Simulation summary

With DFT-HSE06, we obtain for Mo2STe3 (space group #156) a calculated energy gap of 0.70 eV. Calculations on Mn4AsP3 (space group #187) with MACE-MPA-0 (machine-learned potential) (remark: doubtful: it relaxed to a cell whose proportions differ from the given one's by over 8%) yield a ΔEf of -0.46 eV atom⁻¹. Calculations on ZrHfC2 (space group #123) with DFT-PBEsol yield an average volume per atom of 12.5 Å3/atom. With DFT-PBE, we obtain for CuCo2Ti (space group #156) a total magnetic moment per atom of 0.75 μB per atom.